Q: What does CHGNet 0.3.0 (machine-learned potential) give for Lu2AsBi (space group R-3m) ((0001)-plane biaxial strain: +2.4%)?
A: The lowest optical phonon at the zone centre (negative if imaginary) is 49.53 cm⁻¹.

Q: What does DFT-PBEsol give for SnGeSi (space group C2/m) (-2.4% biaxial strain in the (100) plane, other dimensions held)?
A: The lowest optical phonon at the zone centre (negative if imaginary) is 46.82 cm⁻¹.

Task: estimate the DFT-r2SCAN result for Cd3ZnSe4 (space group P-43m).
Answer: lowest optical phonon at the zone centre (negative if imaginary) 42.85 cm⁻¹, mean lattice thermal conductivity at 300 K 6.129 W/(m K) and mean lattice thermal conductivity at 300 K with a single isotope of each element 6.247 W/(m K)

Task: estimate the rVV10 result for GeFBr (space group Pmn21).
Answer: lowest optical phonon at the zone centre (negative if imaginary) 28.00 cm⁻¹

Task: estimate the AM05 result for PdSi (palladium monosilicide) (space group P4/nmm).
Answer: lowest optical phonon at the zone centre (negative if imaginary) 138.0 cm⁻¹

Q: What does DFT-PBEsol give for Mg2Cd3Se5 (space group I-4m2) ((001)-plane biaxial strain: +0.5%)?
A: The lowest optical phonon at the zone centre (negative if imaginary) is 35.06 cm⁻¹.

Task: estimate the DFT-r2SCAN result for HfMnGa (space group I4mm).
Answer: lowest optical phonon at the zone centre (negative if imaginary) 168.0 cm⁻¹

Q: What does HISS give for ZnAl2O4 (zinc aluminate) (space group Cmcm)?
A: The lowest optical phonon at the zone centre (negative if imaginary) is 68.42 cm⁻¹.

Task: estimate the DFT-PBEsol result for Ca2CoPtN (space group P4/mmm).
Answer: lowest optical phonon at the zone centre (negative if imaginary) 36.03 cm⁻¹

Task: estimate the PET-OMAD-S (machine-learned potential) result for Si3Se4 (space group C2/m).
Answer: lowest optical phonon at the zone centre (negative if imaginary) 88.70 cm⁻¹

Task: estimate the DFT-r2SCAN result for Mg4SnSe2Te3 (space group R3m).
Answer: lowest optical phonon at the zone centre (negative if imaginary) 45.85 cm⁻¹

Q: What does DFT-r2SCAN give for Ca4SSe3 (space group Cmmm) (-3.6% (001) biaxial strain, out-of-plane dimension fixed)?
A: The lowest optical phonon at the zone centre (negative if imaginary) is 88.71 cm⁻¹, the mean electronic relative permittivity is 5.146 and the long-wavelength refractive index (mean over directions) is 2.268.

Task: estimate the DFT-HSE06 result for CuSb2 (space group Pnnm).
Answer: lowest optical phonon at the zone centre (negative if imaginary) 53.07 cm⁻¹

Q: What does DFT-r2SCAN give for Ga5AlAs4Sb2 (space group P3m1)?
A: The lowest optical phonon at the zone centre (negative if imaginary) is 34.05 cm⁻¹, the mean lattice thermal conductivity at 300 K is 22.80 W/(m K), the lattice thermal conductivity across the c axis at 300 K is 26.95 W/(m K) and the mean lattice thermal conductivity at 300 K with a single isotope of each element is 23.23 W/(m K).

Q: What does DFT-r2SCAN give for SrAgRhH6 (space group F-43m) (on the lattice of CaAgRhH6)?
A: The lowest optical phonon at the zone centre (negative if imaginary) is 81.08 cm⁻¹, the mean electronic relative permittivity is 5.143, the long-wavelength refractive index (mean over directions) is 2.268 and the birefringence (extraordinary less ordinary index) is 0.000.

Task: estimate the DFT-HSE06 result for La2AuGe (space group Amm2).
Answer: lowest optical phonon at the zone centre (negative if imaginary) 72.98 cm⁻¹

Task: estimate the DFT (LDA) result for GeInSbSe (space group P3m1) (remark: doubtful: it relaxed to a cell whose proportions differ from the given one's by over 8%).
Answer: lowest optical phonon at the zone centre (negative if imaginary) 40.93 cm⁻¹

Task: estimate the DFT-r2SCAN result for NbGaF6 (space group P312) (-0.8% biaxial strain in the (0001) plane) (remark: doubtful: it relaxed to a cell whose proportions differ from the given one's by over 8%).
Answer: lowest optical phonon at the zone centre (negative if imaginary) -56.99 cm⁻¹, mean electronic relative permittivity 2.555, long-wavelength refractive index (mean over directions) 1.598 and birefringence (extraordinary less ordinary index) 0.071

Task: estimate the DFT-PBEsol result for CrSnO2 (space group P63/mmc) ((11-20)-plane biaxial strain: +1.5%).
Answer: lowest optical phonon at the zone centre (negative if imaginary) 38.99 cm⁻¹

Task: estimate the DFT-r2SCAN result for Na2Rh (space group Fm-3m) (pressurized to 3 GPa).
Answer: lowest optical phonon at the zone centre (negative if imaginary) 177.4 cm⁻¹

Task: estimate the HISS result for La2Pt2Al (space group Immm).
Answer: lowest optical phonon at the zone centre (negative if imaginary) 81.29 cm⁻¹

Task: estimate the DFT-PBEsol result for ZrTi2CuN (space group P4/mmm).
Answer: lowest optical phonon at the zone centre (negative if imaginary) 104.9 cm⁻¹

Task: estimate the DFT-PBEsol result for beta-hafnium molybdate (space group C2/c).
Answer: lowest optical phonon at the zone centre (negative if imaginary) 63.83 cm⁻¹

Q: What does DFT-r2SCAN give for CaCu2Sn2 (space group C2/m) (uniaxial ε_[001] = -1.5%, ε_⊥ = 0)?
A: The lowest optical phonon at the zone centre (negative if imaginary) is 95.79 cm⁻¹.